With DFT (PBEsol), we obtain for a two-dimensional structure of In4AlGaSe6 an energy of mixing from In2GaSe3 and In2AlSe3 as such sheets of 0.507 meV/atom.